Simulation summary

Formula	Space group	Case	Method	Remark	Formation energy [eV per atom]
orthorhombic LiCaBi	Pnma, no. 62	-	PET-OMAD-S (machine-learned potential)	-	-0.86
tetragonal Ru2CuAl3	P4/nmm, no. 129	-	optB86b-vdW	doubtful: it includes the strain energy of another functional's geometry	-0.54
tetragonal AuCu4	I4/mmm, no. 139	-	PET-OMat-S (machine-learned potential)	-	0.00
orthorhombic Ni2SnSb	Pbcm, no. 57	-	LDA	doubtful: it includes the strain energy of another functional's geometry	-0.34
orthorhombic BaSr2FeO5	Immm, no. 71	-	LDA	doubtful: it includes the strain energy of another functional's geometry	-2.80
NbCoTe2	Cmce	sheet, 1 layer	rVV10	-	-0.20
orthorhombic Y2Ir4RhB4	Fmmm, no. 69	-	r²SCAN	-	-0.82
tetragonal Cu3Sc3SiSe8	P-4, no. 81	-	r²SCAN	-	-1.01
LaNi2Ga5	Immm	-	r²SCAN	-	-0.57
tetragonal AuGaTe2	I-42d, no. 122	-	WC	doubtful: it includes the strain energy of another functional's geometry	-0.20
tetragonal CaIn2Ir4Ge4	I-42m, no. 121	-	PBEsol	-	-0.47
orthorhombic Co5Al3Ga3	Imm2, no. 44	-	r²SCAN	-	-0.36